{"formula": "CsIrS2", "sg": "R3m", "xc": "PET-OMAD-S (machine-learned potential)", "average volume per atom [Å3/atom]": 22}
{"formula": "ordered Mg0.25Cd0.25Zn0.5Te", "sg": "P-42m", "xc": "PBEsol", "bulk modulus [GPa]": 44}
{"formula": "Mg3RhAg2", "sg": "P4/mmm", "xc": "r2SCAN", "resistivity ρ at 300 K [μΩ·cm]": 6}
{"formula": "LiIn2AsS2", "sg": "I-4m2", "xc": "vdW-DF-cx", "hole effective mass (harmonic mean over directions) [m_0]": 0.257}
{"formula": "ScAg3As2O8", "sg": "C2/m", "case": "+2% uniaxial strain along [010]", "xc": "r²SCAN+D3(BJ)-ATM+SOC", "calculated Eg [eV]": 1.4}
{"formula": "ordered Mg0.5Cd0.5S0.5Se0.5", "sg": "P3m1", "case": "(0001)-plane biaxial strain: +3%, cell clamped out of plane", "xc": "LDA", "calculated minimum vertical band gap [eV]": 1.052}
{"formula": "gamma TiAl", "case": "uniaxially strained by -3% along [001]", "xc": "PBEsol+DMFT", "largest long-lived d-shell local moment in the paramagnetic state [Bohr magnetons]": 0.280, "instantaneous d-shell moment (maximum over sites) [Bohr magnetons]": 1.660, "ratio of the quasiparticle effective mass to the band mass": 1.280}
{"formula": "Sc2HfRh2", "sg": "P-3m1", "xc": "PBEsol", "bulk modulus [GPa]": 123}